Computed values

According to r2SCAN, a S substitutional on Se (site 3 of 3) in enargite-type Cu₃PSe₄ (substituted fraction x = 1/16) has a lattice constant a of 7.637 Å, a lattice constant b of 6.647 Å, a lattice constant c of 6.359 Å, a mean distance from the doped site to its 4 nearest neighbours of 2.246 Å and a change in volume per atom of -1.078 %.